Compound & Symmetry & System & Theory & Remark & Surface energy [J/m2] \\
\hline
AgZnGa & I4mm & (100) surface, 12.1 Å film & HISS & doubtful: it includes the strain energy of another functional's geometry & 0.76 \\
La$_{3}$NiSn(10$\bar{1}$0) surface & P6$_{3}$/mmc, No. 194 & film 12.8 angstroms in thickness & HISS & doubtful: it includes the strain energy of another functional's geometry & 0.63 \\